GGA-PBE run on W-Mo-Al compound WMoAl10 (space group P312), Cd_Al (site 5 of 5), sublattice concentration 1/40 finished: a-axis lattice constant = 4.931 Å, c-axis lattice parameter = 8.896 Å, average distance from the dopant site to its 12 nearest neighbors = 2.843 Å, change in cell volume per atom = 0.879 %
PET-MAD-S 1.6 (machine-learned potential) run on ScSbSeSTe, two-dimensional crystal finished: formation energy from the elements = -0.96 eV atom⁻¹
GGA-PBEsol run on In2GaNAs2 (space group Imm2), (100) surface, 7.7 Å film finished: VBM depth below vacuum = 4.96 eV
PET-OMat-S (machine-learned potential) run on GeSi8C3 (space group P3m1), Ge_Si⁰ (site 5 of 8), 36-atom simulation cell, with respect to the elemental phases finished: energy of formation = 0.45 eV
HSE06@PBE run on Janus SnSSe (space group P3m1), two-dimensional crystal, 3 monolayers (remark: doubtful) finished: VBM depth below vacuum = 6.11 eV
DFT-LDA run on rock-salt SrO (space group Fm-3m) finished: formation energy from the elements = -3.12 eV atom⁻¹; vs experiment: formation enthalpy = -589.1 kJ/mol, or -3.053 eV/atom (298 K)
HSE06@PBE run on zinc tin oxide (ZnSnO3) (space group C2/m), (1 0 0) facet, thickness t = 18.9 Å finished: electron affinity χ = 5.32 eV
PBE+D3(BJ) run on Hf2ZrSe6 (space group C2/m), sheet, 2 layers finished: theoretical E_g^dir = 0.487 eV
DFT-LDA run on IrCoGeSi (space group P21) (remark: doubtful) finished: average DOS within approximately ±0.2 eV of the Fermi level = 0.274 states/eV per atom
rev-vdW-DF2 run on TaSi2C3 (space group P3m1), V_Ta⁰ (site 1 of 2), supercell size: 48 atoms finished: average DOS within approximately ±0.4 eV of the Fermi level = 0.174 states/eV per atom
DFT-LDA run on tantalum niobium germanide (Ta2NbGe6) (space group C222) (remark: doubtful: it includes the strain energy of another functional's geometry) finished: formation energy from the elements = -0.35 eV atom⁻¹
GGA-PBE run on Sn3GeO8 (space group Pmm2), V_Sn⁰ (site 1 of 6), 24-atom simulation cell, with respect to the elemental phases finished: energy of formation = 10.95 eV
GGA-PBEsol run on Pt6GeSi2 (space group P-6) finished: atomic volume = 14.6 A^3/atom
PBE+D3(BJ) run on beta-Si3N4, Al_Si, sublattice concentration 1/12 (remark: doubtful: the moment doesn't fit the electron count, so bands are partly filled on this k-mesh) finished: net spin magnetization integrated over the cell = 0.737 Bohr magnetons, highest spin magnetic moment among all atomic sites = 0.069 Bohr magnetons
r²SCAN+D3(BJ) run on Bi2S2ICl (space group Pmn21) finished: formation energy from the elements = -0.74 eV atom⁻¹
GGA-PBEsol run on Ga6P5As (space group R3), Pb_Ga (site 3 of 4), sublattice concentration 1/12 (remark: doubtful) finished: net spin magnetization integrated over the cell = 0.000 Bohr magnetons, highest spin magnetic moment among all atomic sites = 0.000 Bohr magnetons
SCAN run on hafnium zirconium titanium silicide (Hf2ZrTiSi4) (space group Pm), Y_Hf (site 2 of 2), (001) biaxial strain ε_∥ = +4.5% (ordered-cell indexing), 25% Y finished: average DOS within approximately ±0.4 eV of the Fermi level = 0.346 states/eV per atom
GGA-PBEsol run on sodium lithium tantalum oxide (NaLiTa2O6) (space group Cmmm) finished: electron effective mass = 0.42 m0
SevenNet-0+D3(BJ) (machine-learned potential) run on (0 0 1)-oriented anatase-type ZrO2 surface (space group I41/amd), thickness t = 16.2 Å finished: surface energy γ = 1.32 J m-2; vs experiment: ZrO2 (amorphous): mean surface energy = 0.7 J/m² (surface enthalpy, derived from calorimetric data)
PBE+D3(BJ) run on TaWS4 (space group P-3m1), neutral S-on-W antisite, 36-atom cell finished: mean radial shift ⟨Δr⟩ of the defect's first neighbours (negative if inward) = 0.089 Å, maximum change in position of a host atom = 0.154 Å
r²SCAN+rVV10 run on BiSbSeTe2 (space group P21/m), two-dimensional crystal, 2 monolayers finished: VBM depth below vacuum = 5.16 eV
GGA-PBEsol run on rutile CrO2 (space group P42/mnm), (001) surface, 5.8 Å film finished: magnetization M = 0.67 Bohr magnetons per atom
GGA-PBE run on magnesium zinc oxide (MgZn3O4) (space group R3m), (11-20) facet, thickness t = 8.1 Å finished: electron affinity χ = 4.06 eV
r²SCAN run on hafnium germanide (Hf3Ge2) (space group P4/mbm), (1 0 0) facet, thickness t = 3.6 Å finished: work function φ = 3.96 eV